Relaxed structures from a DFT study of interstitial Cu at the threading screw (c-type) dislocation in GaN (P63mc)

They can include metastable forms and reference structures, such as a clean host or a free molecule. Learned potentials proposed many of the starting structures, and made any amorphous part.

The defect in the dipole's cell (CuGa336N336, charge -2, net moment 1 μB), relaxed in r2SCAN:
673
Lattice="17.5781 -19.2567 2.5678 20.6375 19.2567 -2.5087 0 0 10.3674" pbc="T T T"
N 15.404 13.254 -1.418
N 16.978 10.513 -1.349
N 23.312 10.568 -1.291
N 24.893 13.332 -1.276
N 20.141 10.55 -1.24
N 18.546 13.31 -1.192
N 21.718 13.327 -1.153
N 23.288 16.095 -0.978
Ga 13.752 8.684 -0.932
Ga 26.53 8.718 -0.862
N 20.112 16.087 -0.941
Ga 15.354 11.428 -0.817
Ga 15.347 5.941 -0.665
Ga 24.928 5.988 -0.66
Ga 16.947 8.691 -0.69
Ga 23.331 8.729 -0.654
Ga 24.925 11.476 -0.715
Ga 20.138 8.715 -0.596
Ga 18.533 11.458 -0.623
Ga 21.728 11.472 -0.59
Ga 16.923 14.211 -0.587
Ga 18.546 5.957 -0.512
Ga 21.739 5.974 -0.509
Ga 20.117 14.216 -0.457
Ga 23.314 14.223 -0.498
Ga 23.327 3.232 -0.353
Ga 16.955 3.209 -0.332
Ga 20.146 3.221 -0.285
N 4.245 3.236 -0.239
Ga 18.503 16.966 -0.239
Ga 21.693 16.967 -0.214
Ga 12.194 0.461 0.024
Ga 15.382 0.467 -0.009
Ga 18.562 0.469 -0.004
Ga 21.723 0.477 -0.007
N 30.528 1.141 -0.039
N 7.49 3.222 0.064
N 32.819 3.31 0.095
N 9.257 0.387 0.24
Ga 2.625 2.287 0.248
Ga 23.378 -2.276 0.338
Ga 5.822 2.282 0.364
Ga 34.429 2.294 0.439
Ga 13.824 -2.28 0.489
Ga 26.558 -2.293 0.523
N 9.05 5.936 0.497
N 31.222 6.012 0.546
Ga 24.973 -5.044 0.735
N 10.618 8.685 0.678
N 8.944 -3.141 0.792
N 10.735 3.205 0.807
N 29.457 3.368 0.839
N 29.653 8.761 0.777
N 7.427 -5.92 0.94
Ga 12.242 -5.018 0.925
Ga 10.631 -2.241 0.95
Ga 9.046 2.38 0.876
Ga 7.391 5.025 0.875
Ga 32.891 5.101 0.913
Ga 31.238 2.58 0.994
N 12.22 5.932 0.963
N 28.01 6.048 0.966
N 13.792 8.683 1.023
Ga 28.127 -5.07 1.121
N 31.444 -3.278 1.082
Ga 8.985 7.769 1.139
N 26.466 8.769 1.093
N 15.391 11.43 1.136
Ga 10.648 -7.766 1.169
N 24.89 11.513 1.24
N 5.809 -3.161 1.33
N 26.392 3.279 1.343
N 15.371 5.912 1.291
N 24.868 6.001 1.294
N 16.964 8.679 1.263
N 23.299 8.742 1.299
N 18.55 11.464 1.331
Ga 29.739 -7.817 1.412
Ga 9.06 -4.98 1.382
Ga 29.772 -2.339 1.353
N 13.797 3.131 1.434
Ga 10.582 5.016 1.386
Ga 29.65 5.141 1.407
N 18.548 5.931 1.442
N 21.718 5.957 1.445
N 20.133 8.71 1.358
N 21.718 11.489 1.364
N 16.971 14.226 1.367
Ga 7.476 -7.769 1.523
N 34.519 -3.168 1.514
Ga 29.687 -0.003 1.496
N 27.844 0.568 1.527
Ga 12.164 7.778 1.522
N 20.132 14.241 1.496
N 23.302 14.259 1.457
Ga 31.343 -5.088 1.641
N 16.967 3.162 1.625
N 23.297 3.2 1.602
Ga 28.094 7.851 1.587
Ga 13.754 10.53 1.623
N 7.16 -0.371 1.675
N 20.141 3.181 1.671
Ga 26.513 10.588 1.741
N 18.543 17.001 1.716
N 21.708 17.005 1.741
Ga 5.871 -5.029 1.801
N 4.162 -0.391 1.819
Ga 26.499 5.115 1.846
Ga 15.347 7.777 1.829
Ga 15.358 13.258 1.816
Ga 7.392 -2.253 1.903
N 1.026 -0.406 1.868
N 36.084 -0.398 1.934
N 32.908 -0.316 1.879
N 15.408 0.394 1.947
N 21.74 0.427 1.95
N 24.884 0.432 1.913
Ga 28.026 2.409 1.858
Ga 13.752 5.022 1.862
Ga 24.917 7.837 1.869
Ga 16.947 10.523 1.882
Ga 23.324 10.572 1.94
N 12.247 0.287 1.979
N 18.575 0.418 1.952
Ga 18.544 7.788 1.994
Ga 21.734 7.809 2.007
Ga 20.134 10.549 1.989
Ga 18.53 13.291 2.034
Ga 24.919 13.328 1.953
Ga 32.888 -2.249 2.123
Ga 12.228 2.217 2.054
Ga 16.951 5.038 2.092
Ga 23.33 5.068 2.085
Ga 21.722 13.308 2.076
Ga 4.241 -2.28 2.201
N 20.2 -2.328 2.245
N 2.622 2.351 2.204
Ga 20.145 5.05 2.159
Ga 23.311 16.061 2.249
N 15.393 -16.016 2.348
N 18.608 -16.02 2.272
N 17.013 -2.335 2.276
N 23.392 -2.329 2.298
Ga 8.802 0.343 2.317
Ga 15.381 2.287 2.314
Ga 24.916 2.328 2.255
N 5.804 2.376 2.313
Ga 20.113 16.046 2.286
N 13.835 -2.358 2.44
Ga 18.563 2.299 2.39
Ga 21.745 2.308 2.382
N 34.461 2.383 2.397
N 17.007 -13.279 2.529
N 20.213 -13.286 2.523
N 18.613 -5.069 2.481
N 21.807 -5.071 2.511
N 26.615 -2.331 2.493
N 18.612 -10.544 2.618
N 17.016 -7.802 2.64
N 20.213 -7.809 2.613
N 15.419 -5.073 2.593
Ga 26.534 -0.397 2.63
Ga 2.597 0.461 2.604
Ga 5.712 0.471 2.597
N 23.422 -13.3 2.694
N 13.816 -13.241 2.698
N 21.815 -10.553 2.683
N 15.417 -10.528 2.709
N 23.41 -7.814 2.736
N 25.002 -5.066 2.691
Ga 17.003 -0.452 2.696
Ga 20.174 -0.447 2.688
Ga 23.344 -0.435 2.694
Ga 34.488 0.463 2.699
Ga 37.657 0.458 2.685
Ga 17.005 -16.97 2.827
N 13.816 -7.801 2.817
Ga 13.844 -0.457 2.756
N 8.963 2.268 2.833
N 7.42 5.052 2.828
N 25.012 -10.57 2.905
N 12.205 -10.512 2.949
N 12.232 -5.081 2.877
N 10.678 -2.418 2.91
Ga 31.387 0.678 2.949
N 31.296 2.613 2.899
N 32.884 5.177 2.865
N 26.596 -7.827 3.003
Ga 18.617 -3.199 2.97
Ga 21.803 -3.194 2.987
Ga 4.2 3.209 2.988
Ga 18.606 -14.22 3.08
N 10.61 -7.754 3.126
N 28.185 -5.087 3.079
Ga 15.445 -3.204 3.071
Ga 25.001 -3.168 3.118
Ga 10.715 -0.532 3.114
N 9.03 7.752 3.096
Ga 15.418 -14.215 3.164
Ga 21.79 -14.225 3.157
Ga 20.202 -11.466 3.248
Ga 17.031 -5.952 3.209
Ga 20.211 -5.951 3.172
Ga 17.019 -11.463 3.259
Ga 18.617 -8.708 3.263
Ga 21.798 -8.71 3.315
Ga 23.393 -5.947 3.281
N 9.008 -4.981 3.343
N 29.876 -2.468 3.337
Ga 7.374 3.174 3.277
N 10.628 4.962 3.348
Ga 23.381 -11.476 3.4
Ga 13.839 -11.434 3.425
Ga 15.437 -8.702 3.362
N 29.784 -7.817 3.368
Ga 13.855 -5.963 3.4
Ga 12.302 -3.233 3.376
Ga 32.967 3.319 3.353
N 29.633 5.134 3.359
Ga 24.972 -8.725 3.517
N 7.429 -7.737 3.481
N 12.206 7.737 3.48
N 28.062 7.835 3.546
Ga 12.24 -8.686 3.6
Ga 26.553 -5.965 3.555
N 31.415 -5.094 3.59
Ga 28.185 -3.212 3.591
N 13.796 10.507 3.578
Ga 10.65 -11.435 3.732
Ga 10.654 -5.922 3.748
Ga 8.979 5.916 3.722
N 26.483 10.585 3.697
Ga 28.15 -8.724 3.84
N 5.84 -4.972 3.76
N 28.019 2.301 3.803
N 13.799 4.977 3.819
N 26.475 5.069 3.805
Ga 31.301 5.99 3.775
N 15.382 7.751 3.784
N 24.895 7.818 3.825
N 16.973 10.519 3.835
N 15.391 13.273 3.766
Ga 9.061 -8.676 3.934
N 7.425 -2.168 3.862
Ga 29.67 3.284 3.931
N 18.558 7.771 3.947
Ga 10.574 8.687 3.905
N 20.141 10.547 3.943
N 23.31 10.57 3.894
N 24.89 13.339 3.909
Ga 29.741 -5.966 3.976
Ga 9.076 -3.159 3.996
N 12.242 2.174 3.998
Ga 10.564 3.132 4.001
N 16.972 5.006 4.046
N 23.313 5.04 4.04
N 21.728 7.794 3.96
Ga 29.702 8.741 4.005
N 18.552 13.3 3.989
N 21.719 13.326 4.031
N 32.983 -2.234 4.075
N 20.146 5.023 4.113
Ga 7.473 -5.92 4.168
N 4.249 -2.231 4.157
N 24.896 2.285 4.21
Ga 12.156 5.923 4.191
Ga 28.113 6.004 4.225
N 20.114 16.083 4.243
N 23.287 16.097 4.206
Ga 31.349 -3.269 4.306
Cu 30.074 -0.803 4.257
N 15.386 2.245 4.268
N 18.564 2.263 4.344
N 21.738 2.273 4.337
Ga 13.752 8.687 4.251
Ga 26.518 8.744 4.328
Ga 15.347 11.439 4.364
N 5.846 0.532 4.529
Ga 15.349 5.942 4.518
Ga 24.929 5.99 4.525
Ga 16.945 8.693 4.493
Ga 23.329 8.731 4.531
Ga 24.92 11.485 4.471
Ga 5.889 -3.172 4.556
N 20.168 -0.482 4.643
N 23.343 -0.481 4.648
N 26.499 -0.474 4.609
N 2.646 0.502 4.557
N 37.685 0.5 4.64
Ga 26.536 3.247 4.572
Ga 20.138 8.713 4.588
Ga 18.535 11.453 4.561
Ga 21.726 11.472 4.595
Ga 16.932 14.194 4.595
Ga 34.5 -3.22 4.726
N 13.777 -0.505 4.712
N 16.98 -0.489 4.651
N 34.531 0.513 4.658
Ga 13.746 3.195 4.657
Ga 18.548 5.957 4.672
Ga 21.742 5.972 4.675
Ga 20.118 14.213 4.727
Ga 23.313 14.226 4.687
N 17.016 -16.908 4.784
Ga 28.193 0.468 4.751
Ga 23.348 3.233 4.832
N 18.601 -3.223 4.925
N 21.806 -3.225 4.944
Ga 7.502 -0.405 4.914
N 31.395 0.576 4.89
N 4.25 3.236 4.945
Ga 16.96 3.209 4.853
Ga 20.157 3.219 4.9
Ga 18.504 16.954 4.947
N 18.61 -14.17 5.034
N 15.393 -3.224 5.028
Ga 21.692 16.966 4.971
N 15.419 -14.157 5.119
N 21.801 -14.171 5.109
N 20.212 -5.963 5.126
N 25.019 -3.227 5.082
Ga 1.054 -0.46 5.098
Ga 4.253 -0.45 5.054
Ga 32.935 -0.48 5.116
N 10.462 -0.403 5.095
Ga 24.953 0.497 5.112
N 17.013 -11.428 5.213
N 20.21 -11.438 5.201
N 18.612 -8.697 5.216
N 17.008 -5.955 5.163
N 23.416 -5.973 5.237
Ga 36.091 -0.468 5.162
Ga 12.197 0.462 5.207
Ga 15.389 0.467 5.175
Ga 18.579 0.469 5.181
Ga 21.766 0.477 5.177
N 7.492 3.221 5.248
N 15.412 -8.68 5.315
N 21.813 -8.71 5.269
N 12.166 -3.196 5.34
N 32.906 3.304 5.285
N 23.407 -11.46 5.353
N 13.822 -11.392 5.378
N 13.798 -5.947 5.356
N 9.259 0.387 5.425
Ga 2.633 2.286 5.432
Ga 18.605 -16.047 5.499
N 25.008 -8.739 5.472
N 26.607 -5.994 5.51
Ga 17.013 -2.28 5.505
Ga 20.206 -2.277 5.472
Ga 23.4 -2.267 5.523
Ga 5.825 2.281 5.548
Ga 15.433 -16.042 5.569
N 12.202 -8.674 5.556
N 28.248 -3.233 5.562
Ga 34.491 2.277 5.629
N 10.615 -11.417 5.689
N 10.59 -5.918 5.707
Ga 18.618 -5.028 5.711
Ga 21.805 -5.028 5.74
Ga 13.827 -2.278 5.672
Ga 26.595 -2.255 5.697
N 9.05 5.932 5.681
N 31.25 5.984 5.734
Ga 17.022 -13.289 5.759
Ga 20.197 -13.295 5.752
Ga 18.614 -10.536 5.849
N 28.198 -8.75 5.797
Ga 20.21 -7.783 5.843
Ga 15.43 -5.028 5.823
Ga 23.375 -13.309 5.921
Ga 13.864 -13.243 5.934
Ga 15.44 -10.518 5.943
Ga 21.795 -10.544 5.912
N 9.019 -8.674 5.89
Ga 17.027 -7.776 5.872
N 29.8 -5.989 5.932
Ga 24.988 -5.022 5.918
Ga 31.333 2.313 5.888
N 29.626 3.235 5.877
N 10.618 8.675 5.86
Ga 13.838 -7.774 6.048
Ga 23.393 -7.79 5.964
N 8.945 -3.136 5.976
N 10.737 3.203 5.991
N 29.662 8.743 5.962
Ga 24.977 -10.566 6.132
N 7.426 -5.911 6.124
Ga 12.244 -5.013 6.109
Ga 10.633 -2.238 6.133
Ga 9.048 2.379 6.059
Ga 7.391 5.023 6.058
Ga 32.905 5.065 6.115
N 12.222 5.928 6.147
Ga 12.245 -10.517 6.179
Ga 26.564 -7.804 6.229
N 28.087 5.97 6.179
N 13.795 8.673 6.206
Ga 28.148 -5.037 6.292
N 31.415 -3.214 6.253
Ga 8.983 7.764 6.322
N 26.49 8.738 6.283
N 15.396 11.414 6.316
Ga 10.65 -7.755 6.354
N 16.969 8.672 6.447
N 24.899 11.501 6.426
N 5.809 -3.158 6.515
Ga 29.739 -2.231 6.541
N 26.518 3.172 6.525
N 15.375 5.907 6.475
N 24.91 5.958 6.479
N 20.142 8.702 6.542
N 23.316 8.724 6.485
N 18.556 11.456 6.515
N 21.725 11.482 6.548
Ga 29.741 -7.805 6.594
Ga 9.06 -4.975 6.566
N 13.801 3.128 6.618
Ga 10.583 5.014 6.57
Ga 29.73 4.998 6.606
N 18.557 5.925 6.626
N 21.737 5.945 6.63
N 16.979 14.209 6.551
N 23.305 14.256 6.642
Ga 7.474 -7.759 6.708
N 34.538 -3.197 6.683
Ga 12.165 7.773 6.706
N 20.134 14.238 6.681
Ga 31.326 -5.052 6.814
N 28.284 0.349 6.768
N 16.975 3.159 6.809
N 23.346 3.178 6.789
Ga 28.121 7.802 6.776
Ga 13.758 10.518 6.807
N 7.16 -0.369 6.86
N 20.159 3.174 6.855
Ga 26.522 10.568 6.925
N 18.535 16.998 6.902
N 21.705 17.004 6.925
Ga 5.87 -5.025 6.986
N 4.161 -0.39 7.004
Ga 28.178 2.289 7.017
Ga 13.754 5.02 7.045
Ga 26.543 5.044 7.022
Ga 15.351 7.771 7.013
Ga 15.368 13.236 6.998
Ga 7.392 -2.25 7.087
N 1.023 -0.408 7.054
N 32.943 -0.444 7.061
N 36.076 -0.413 7.122
N 15.414 0.392 7.13
N 18.59 0.416 7.135
N 21.779 0.42 7.132
N 24.986 0.396 7.075
Ga 24.935 7.808 7.051
Ga 16.953 10.514 7.066
Ga 23.332 10.56 7.123
Ga 24.923 13.321 7.136
N 29.527 -0.342 7.163
N 12.25 0.286 7.162
Ga 12.231 2.216 7.238
Ga 18.55 7.783 7.178
Ga 21.744 7.8 7.191
Ga 20.14 10.543 7.174
Ga 18.536 13.282 7.221
Ga 32.908 -2.341 7.308
Ga 16.956 5.035 7.276
Ga 20.155 5.045 7.343
Ga 23.351 5.05 7.271
Ga 21.725 13.305 7.26
Ga 4.24 -2.278 7.386
N 20.209 -2.329 7.428
Ga 24.971 2.292 7.444
N 2.62 2.35 7.388
Ga 23.31 16.06 7.433
N 15.426 -16.008 7.526
N 18.621 -16.017 7.454
N 17.017 -2.336 7.46
N 23.411 -2.337 7.482
Ga 8.803 0.343 7.502
Ga 15.385 2.285 7.498
N 5.803 2.376 7.497
Ga 20.11 16.048 7.471
N 13.837 -2.359 7.624
Ga 18.573 2.297 7.573
Ga 21.768 2.302 7.565
N 34.465 2.336 7.585
N 17.015 -13.275 7.713
N 20.216 -13.285 7.706
N 18.615 -5.068 7.664
N 21.809 -5.071 7.694
N 26.644 -2.406 7.673
Ga 31.326 0.428 7.7
N 18.614 -10.542 7.802
N 17.017 -7.801 7.825
N 20.213 -7.808 7.796
N 15.42 -5.073 7.777
Ga 26.586 -0.485 7.844
Ga 2.594 0.461 7.789
Ga 5.712 0.472 7.781
N 31.298 2.321 7.844
N 23.423 -13.303 7.877
N 13.824 -13.246 7.889
N 21.814 -10.554 7.866
N 15.418 -10.528 7.896
N 23.408 -7.819 7.918
N 25.001 -5.082 7.873
Ga 13.847 -0.458 7.939
Ga 17.011 -0.452 7.879
Ga 20.193 -0.447 7.869
Ga 23.388 -0.443 7.874
Ga 34.473 0.431 7.901
Ga 37.648 0.453 7.869
Ga 17.025 -16.97 8.013
N 13.816 -7.803 8.002
N 8.963 2.268 8.017
N 7.419 5.05 8.011
N 25.01 -10.579 8.087
N 12.207 -10.519 8.135
N 12.232 -5.083 8.061
N 10.679 -2.419 8.093
N 32.857 5.074 8.063
N 26.589 -7.853 8.182
N 28.181 -5.176 8.239
Ga 18.622 -3.198 8.154
Ga 21.809 -3.194 8.171
Ga 4.198 3.208 8.172
Ga 15.429 -14.214 8.349
Ga 18.61 -14.219 8.264
Ga 21.791 -14.226 8.34
N 10.61 -7.759 8.311
Ga 15.447 -3.205 8.255
Ga 25.004 -3.187 8.316
Ga 10.717 -0.533 8.297
N 9.027 7.748 8.28
Ga 17.021 -11.462 8.444
Ga 20.202 -11.467 8.432
Ga 18.617 -8.707 8.447
Ga 17.032 -5.952 8.393
Ga 20.211 -5.951 8.356
Ga 15.437 -8.703 8.547
Ga 21.795 -8.713 8.498
Ga 23.389 -5.955 8.464
N 9.008 -4.984 8.527
N 29.885 -2.644 8.498
Ga 7.373 3.173 8.461
Ga 32.854 3.176 8.48
N 10.626 4.96 8.532
Ga 23.379 -11.481 8.583
Ga 13.84 -11.442 8.612
N 29.787 -7.842 8.551
Ga 13.855 -5.965 8.584
Ga 12.303 -3.235 8.56
N 29.66 4.91 8.565
Ga 24.965 -8.737 8.7
N 7.433 -7.746 8.665
Ga 26.539 -6.002 8.74
N 12.206 7.734 8.664
N 28.079 7.778 8.728
Ga 12.24 -8.694 8.786
N 31.42 -5.137 8.765
Ga 28.156 -3.346 8.779
N 13.797 10.501 8.763
Ga 10.653 -11.462 8.919
Ga 10.654 -5.926 8.932
N 5.841 -4.976 8.944
Ga 8.977 5.914 8.906
N 26.49 10.565 8.879
Ga 28.148 -8.736 9.023
N 7.424 -2.169 9.046
N 27.92 2.235 8.973
N 13.798 4.977 9.003
N 26.46 5.047 8.973
Ga 31.266 5.909 8.952
N 15.382 7.749 8.968
N 24.897 7.81 9.004
Ga 9.063 -8.69 9.118
Ga 29.536 -0.904 9.144
N 18.56 7.77 9.13
N 21.728 7.794 9.144
Ga 10.572 8.681 9.089
Ga 29.747 -6.001 9.164
Ga 9.075 -3.161 9.18
N 12.24 2.173 9.182
Ga 10.562 3.131 9.183
N 16.97 5.006 9.23
N 23.309 5.038 9.224
Ga 29.702 8.714 9.188
N 32.984 -2.302 9.257
N 4.248 -2.232 9.341
Ga 29.709 2.912 9.267
N 20.142 5.024 9.296
Ga 7.474 -5.926 9.351
N 24.862 2.261 9.396
Ga 12.155 5.921 9.374
Ga 28.14 5.915 9.379
Ga 31.375 -3.336 9.509
N 15.381 2.244 9.451
N 18.555 2.262 9.527
N 21.719 2.271 9.517
N 31.213 0.072 9.606
Ga 5.888 -3.174 9.739
N 2.637 0.501 9.741
N 5.842 0.532 9.713
N 26.272 -0.592 9.781
N 16.969 -0.492 9.833
N 20.138 -0.488 9.822
N 23.267 -0.497 9.822
N 37.66 0.497 9.823
Ga 13.743 3.195 9.841
Ga 26.494 3.254 9.759
Ga 34.504 -3.24 9.923
N 13.771 -0.507 9.895
N 34.462 0.5 9.853
N 17.013 -16.914 9.969
Ga 27.867 0.487 9.96
N 18.592 -3.228 10.109
N 21.787 -3.236 10.126
Ga 7.499 -0.406 10.098
N 18.605 -14.174 10.218
N 15.388 -3.229 10.212
Ga 4.247 -0.45 10.237
N 15.41 -14.176 10.304
N 21.798 -14.173 10.293
N 17.002 -5.962 10.347
N 20.204 -5.969 10.31
N 24.979 -3.264 10.273
Ga 1.04 -0.458 10.281
Ga 32.868 -0.522 10.276
Ga 36.058 -0.463 10.347
N 10.459 -0.405 10.278
Ga 24.848 0.483 10.326
N 17.007 -11.437 10.397
N 20.205 -11.442 10.385
N 18.607 -8.703 10.4
N 23.401 -5.989 10.42
N 23.403 -11.465 10.537
N 15.405 -8.694 10.5
N 21.806 -8.716 10.452
N 13.794 -5.956 10.54
N 12.164 -3.201 10.524
N 13.807 -11.43 10.565
Ga 18.6 -16.05 10.684
N 24.999 -8.751 10.656
N 12.197 -8.695 10.742
N 26.587 -6.025 10.696
N 28.179 -3.317 10.723
Ga 17.007 -2.282 10.689
Ga 20.193 -2.281 10.656
Ga 15.416 -16.06 10.757
Ga 17.012 -13.299 10.942
Ga 20.192 -13.298 10.936
N 10.606 -11.472 10.876
N 10.588 -5.927 10.892
Ga 18.612 -5.032 10.894
Ga 21.797 -5.035 10.923
Ga 18.608 -10.542 11.032
N 28.194 -8.759 10.981
Ga 20.204 -7.788 11.026
Ga 15.426 -5.034 11.007
Ga 13.832 -13.295 11.112
Ga 23.373 -13.312 11.104
Ga 15.425 -10.537 11.125
Ga 21.791 -10.549 11.096
N 9.02 -8.695 11.074
Ga 17.02 -7.785 11.055
Ga 23.386 -7.799 11.148
N 29.793 -6.003 11.123
Ga 13.831 -7.786 11.232
Ga 24.973 -10.574 11.317
Ga 12.232 -10.546 11.36
Ga 26.556 -7.822 11.416
